At the VASP (PBEsol, Makov-Payne) level, fourfold vacancy beside Nb and Mg in HfO2 at Δμ(O) = −4 eV shows a trap depth of the first electron of 1.52 eV and a U parameter of the defect centre of 0.496 eV.